{"compound": "amorphous InGaO_x (In/Ga = 1/5)", "system": "O atom (bonded to 1 In and 2 Ga; 3.69 Å from the defect) at an O vacancy (charge +2; the missing O was bonded to 4 Ga; nearest metals Ga at 2.1 Å, Ga at 2.3 Å, Ga at 2.4 Å, Ga at 2.7 Å and Ga at 3.1 Å)", "method": "r²SCAN", "remark": "such values missed their lab check; a learned potential made the glass; includes a lasting rearrangement of the glass", "quadrupole coupling C_Q of ¹⁷O [MHz]": 5.93, "field-gradient asymmetry η": 0.22}
{"compound": "neutral Si–Ge bond hydrolysis in Si(GeH₃)(OH)₂–GeH₃ (SiGe cluster model) in water", "system": "associative route in pure H₂O, 4 explicit waters in addition to the reactants", "method": "ωB97M-V/SMD//B3LYP-D4", "remark": "this method missed its lab check", "electronic energy of the reactant complex relative to the separated reactants [kJ/mol]": -50.5, "electronic energy of the first transition state relative to the separated reactants (Si-O forms) [kJ/mol]": -3.6, "electronic energy of the first intermediate relative to the separated reactants (adduct) [kJ/mol]": -7.3, "electronic energy of the second transition state relative to the separated reactants (Si-Ge breaks and H transfer) [kJ/mol]": 21.1, "electronic energy of the second intermediate relative to the separated reactants (with the bond broken and a new group on the center) [kJ/mol]": -7.0, "electronic energy of the third transition state relative to the separated reactants (H transfer) [kJ/mol]": -4.9}
{"compound": "perovskite cell of 8 SrTiO₃ units with co-substitution of 6 Sr by Nd and 6 Ti by Al", "system": "one quasi-random cell, stress-free, space group Amm2, pseudocubic axes a ≤ b ≤ c", "method": "DFT-LDA", "remark": "the same calculation in PBEsol on the r2SCAN+rVV10 structure missed its lab check", "optical permittivity along a": 4.89, "optical permittivity along b": 4.88, "optical permittivity along c": 4.88}
{"compound": "CH₃ adsorbed on the Co/Si-terminated (100) surface of CoSi precovered with 1.3 iPr-amd per nm²", "system": "1.56 nm² cell, iPr-amd: N,N'-diisopropylacetamidinate", "method": "r²SCAN+rVV10//rev-vdW-DF2", "remark": "the same calculation in rev-vdW-DF2 missed its lab check on clean surfaces; the slab's lower magnetic state isn't used; the clean surface's cell may differ in width", "change in adsorption energy from the clean surface (positive if weaker) [eV]": 0.11}
{"compound": "fragmentation of surface-bound Al(C₂H₅)₃ into surface-bound Al(C₂H₅)₂ and C₂H₅ on aluminum-terminated Al₃Ta(110) with 17.2 predeposited aluminum atoms per square nanometer", "system": "slab cell with a surface area of 1.4 nm²", "method": "r²SCAN+rVV10//rev-vdW-DF2", "remark": "the same calculation in rev-vdW-DF2 missed its lab check on clean surfaces' barriers; the surface itself rearranges; the clean surface's value is doubtful", "energy of the transition state less that on the clean surface, both relative to the gas [eV]": 0.86}
{"compound": "cubic La₂O₃", "space_group": "Ia3̄, cubic", "system": "bromine on the oxygen site (BrO)", "method": "DD-RSH-CAM", "remark": "this charge state isn't settled", "distance from the Br atom to its nearest neighbour, La (charge +1) [Å]": 2.77, "displacement of the Br atom from the lattice site (charge +1) [Å]": 0.63, "distance from the Br atom to its nearest neighbour, La (charge 0) [Å]": 2.77, "displacement of the Br atom from the lattice site (charge 0) [Å]": 0.62}
{"compound": "the reaction Rh(CH2CHCH2)(CO)2* → Rh(CH2CHCH2)(CO)* + CO* on Si-terminated MnP-type RhSi(011) (axes b < a < c) precovered with 7.6 CH3 per nm²", "system": "1.58 nm² cell", "method": "r²SCAN+rVV10//rev-vdW-DF2", "remark": "the same calculation in rev-vdW-DF2 missed its lab check on clean surfaces' barriers; the barrier may be far too high, as the path may not begin at the reactant's lowest pose; the layer rearranges into a higher form than its reference, and a lower one may exist; the search may have missed a lower arrangement of the layer", "energy of the transition state relative to the gas-phase reactant [eV]": -0.16}
{"compound": "a-In–Ga–Zn–O with cation ratio In:Ga:Zn = 1:2:1", "system": "O atom (bonded to 1 In and 2 Ga; to 1 In and 3 Ga without the defect; 3.30 Å from the defect) at interstitial H (charge -1; as a hydroxyl; nearest metals In at 2.7 Å, In at 2.9 Å, Ga at 3.1 Å, Ga at 3.2 Å and In at 3.2 Å)", "method": "HSE06 on r²SCAN geometries", "remark": "such values missed their lab check; a learned potential made the glass; metals trap two of the electrons, and in HSE06 such forms are almost never as stable as charge +1; includes a lasting rearrangement of the glass", "quadrupole coupling C_Q of ¹⁷O [MHz]": 5.06}